DFT results

[Pt(C<sub>2</sub>O<sub>4</sub>)<sub>2</sub>]²⁻ dissolved in water, square planar, singlet, ligand bound by 4 carboxyl O; ligand, in any protonation state: oxalate by B3LYP-D4/C-PCM with 12 explicit outer waters -> mean bond length from Pt to the ligand's carboxyl O 2.027 Å, number of hydrogen bonds donated to the outer waters 0.00, number of hydrogen bonds accepted from the outer waters 9